DFT results

Crystal	Functional	Remark	Result	experiment
F-43m AlSb(110) on R-3m CuAlO2(01-12)	r²SCAN+rVV10 with HSE06 band edges	-	valence offset (film less substrate) 2.17 eV; conduction offset (film less substrate) 0.23 eV	-
F-43m YPtSb(100) on I41/a HfGeO4(001)	r²SCAN+rVV10 with HSE06 band edges	-	valence offset (film less substrate) 5.27 eV; conduction offset (film less substrate) -0.33 eV	-
ZrS3(001) on Se(10-10)	r²SCAN+rVV10 with HSE06 band edges	-	valence offset (film less substrate) -1.23 eV; conduction offset (film less substrate) -0.84 eV	-
Bi2Te2Se(0001) on Ga4GeO8(20-1)	r²SCAN+rVV10 with HSE06 band edges	-	valence offset (film less substrate) 4.18 eV	-
Ga2AsP(100) [zincblende (110)] on GaAs(110)	r²SCAN+rVV10	not checked against measurements	valence offset (film less substrate) -0.20 eV; conduction offset (film less substrate) 0.27 eV	-
MnO2(100) on Cu2HgSiTe4(110)	r²SCAN+rVV10 with HSE06 band edges	-	valence offset (film less substrate) -1.32 eV; conduction offset (film less substrate) -0.24 eV	-
P-6c2 BaTiSi3O9(0001) on R3m MoS2(0001)	r²SCAN+rVV10 with HSE06 band edges	-	valence offset (film less substrate) -2.28 eV; conduction offset (film less substrate) 1.37 eV	-
ZnSnP2(110) on GaAs(110)	r²SCAN+rVV10 with HSE06 band edges	not checked against measurements	valence offset (film less substrate) -0.38 eV; conduction offset (film less substrate) 0.03 eV	the interface of GaAs with ZnSnP2: valence band offset 0.13 eV (in size, staggered gaps), conduction band offset 0.03 eV (GaAs's edge is the higher, staggered gaps)
InP(110) on ScAlN2(010) [wurtzite (10-10)]	r²SCAN+rVV10 with HSE06 band edges	-	valence offset (film less substrate) 1.17 eV; conduction offset (film less substrate) -1.66 eV	-
Ge2Sb2Te5(0001) on CaCd2As2(0001)	r²SCAN+rVV10 with HSE06 band edges	-	valence offset (film less substrate) -0.27 eV; conduction offset (film less substrate) -0.84 eV	-
I4/mmm Sr3Ti2O7(001) on Fm-3m BaTe(100)	r²SCAN+rVV10 with HSE06 band edges	-	valence offset (film less substrate) -1.19 eV; conduction offset (film less substrate) 0.21 eV	-
orthorhombic BiVO4(010) on AlN(11-20)	r²SCAN+rVV10 with HSE06 band edges	-	valence offset (film less substrate) -0.38 eV; conduction offset (film less substrate) -2.47 eV	-
GaAs(110) on AlInAs2(100) [zincblende (110)]	r²SCAN+rVV10 with dielectric-dependent hybrid r²SCAN band edges	not checked against measurements	valence offset (film less substrate) 0.19 eV; conduction offset (film less substrate) -0.05 eV	-
CuAlS2(101) on CuGaS2(101), fit 3	r²SCAN+rVV10 with dielectric-dependent hybrid r²SCAN band edges	this method missed its lab check	valence offset (film less substrate) -0.42 eV; conduction offset (film less substrate) 0.73 eV	-
Ag2SO4(011) on SrHfO3(001)	r²SCAN+rVV10 with HSE06 band edges	-	valence offset (film less substrate) -0.23 eV; conduction offset (film less substrate) -2.81 eV	-
ZnSe(100) on AlAs(100), fit 2	r²SCAN+rVV10 with HSE06 band edges	-	valence offset (film less substrate) -0.11 eV	the interface of ZnSe with AlAs: valence band offset 0.4 eV (AlAs's edge is the higher)
AlGaAs2(100) [zincblende (110)] on Ba2PbO4(001)	r²SCAN+rVV10 with HSE06 band edges	-	valence offset (film less substrate) 1.52 eV; conduction offset (film less substrate) 0.86 eV	-
AlN(10-10) on Te3SeO8(001)	r²SCAN+rVV10 with HSE06 band edges	-	valence offset (film less substrate) 1.08 eV; conduction offset (film less substrate) 2.81 eV	-
BaSnF6(01-12) on cubic HfO2(110)	r²SCAN+rVV10 with HSE06 band edges	-	valence offset (film less substrate) -3.63 eV; conduction offset (film less substrate) -1.31 eV	-
P4/nmm ThOS(001) on Fd-3m MgAl2O4(100)	r²SCAN+rVV10 with HSE06 band edges	-	valence offset (film less substrate) 2.33 eV; conduction offset (film less substrate) -3.09 eV	-
Sr3Ti2O7(001) on InSbS3(001)	r²SCAN+rVV10 with HSE06 band edges	-	valence offset (film less substrate) 1.24 eV; conduction offset (film less substrate) 2.54 eV	-
rhombohedral BaTiO3(11-20) on YScO3(001)	r²SCAN+rVV10 with HSE06 band edges	-	valence offset (film less substrate) -0.57 eV; conduction offset (film less substrate) -3.21 eV	-
InSe(0001) [P6_3/mmc] on GdAlO3(110)	r²SCAN+rVV10 with HSE06 band edges	4f levels left out	valence offset (film less substrate) 1.79 eV; conduction offset (film less substrate) -3.92 eV	-
SrSb2O6(10-12) on Si(100)	r²SCAN+rVV10 with HSE06 band edges	-	valence offset (film less substrate) -3.93 eV; conduction offset (film less substrate) -0.19 eV	-
Fm-3m LiCl(100) on Amm2 BaTiO3(100)	r²SCAN+rVV10 with HSE06 band edges	-	valence offset (film less substrate) 0.18 eV; conduction offset (film less substrate) 4.55 eV	-
P-4m2 InGaAs2(100) [zincblende (110)] on I-42d CuGaTe2(110)	r²SCAN+rVV10 with dielectric-dependent hybrid r²SCAN band edges	not checked against measurements	valence offset (film less substrate) -0.26 eV; conduction offset (film less substrate) -0.81 eV	-
Sr3SiO5(101) on MgAl2C2(10-11)	r²SCAN+rVV10 with HSE06 band edges	-	valence offset (film less substrate) -2.91 eV; conduction offset (film less substrate) 0.18 eV	-
P-421m BaS3(001) on R-3m SrZrN2(10-14)	r²SCAN+rVV10 with HSE06 band edges	-	valence offset (film less substrate) -1.15 eV; conduction offset (film less substrate) 0.16 eV	-
InP(111)B on AlSb(111)A, fit 4	r²SCAN+rVV10 with HSE06 band edges	not checked against measurements	valence offset (film less substrate) -0.64 eV; conduction offset (film less substrate) -0.81 eV	-
FeAs2(101) on AgLaOS(001)	r²SCAN+rVV10 with HSE06 band edges	-	valence offset (film less substrate) -0.15 eV; conduction offset (film less substrate) -1.22 eV	-
AlN(10-10) on ZnO(10-10)	r²SCAN+rVV10 with HSE06 band edges	-	valence offset (film less substrate) 0.13 eV; conduction offset (film less substrate) 3.25 eV	the interface of AlN with ZnO: valence band offset 0.4 eV (in size, film, ZnO grown by plasma-enhanced MBE, XPS), conduction band offset 3.3 eV (AlN's edge is the higher, film, ZnO grown by plasma-enhanced MBE, XPS)
cubic HfO2(111) on TiO2(100) [P4_2/mnm]	r²SCAN+rVV10 with HSE06 band edges	-	valence offset (film less substrate) -0.22 eV; conduction offset (film less substrate) 1.84 eV	-